First-principles data

interstitial nitrogen near the interface between amorphous HfO2 and the underlying amorphous InGaZn4O7, 0.6 Å into the amorphous HfO2 from interface 2, bonded to 3 O at charge +5, bonded to 1 Hf + 1 In + 1 O + 1 Zn at charge -1
functional: DFT-r2SCAN
remark: one site in one model; one charge is only metastable; includes a wider rearrangement of the stack; the same calculation in HSE06 missed its lab check
transition level above valence band of amorphous InGaZn4O7 (+1/0): 1.57 eV

Sn on Zn's site near the interface of amorphous Al2O3 on amorphous InGaZn4O7, 1.4 Å into the amorphous InGaZn4O7 from interface 2, at a site bonded to 4 O
functional: TASK
remark: one site in one model; a metastable level in HSE06; the glass itself may hold the carrier; includes a wider rearrangement of the stack; not converged with the cell's size; the same calculation in HSE06 missed its lab check
transition level above valence band of amorphous InGaZn4O7 (+2/+1): 2.03 eV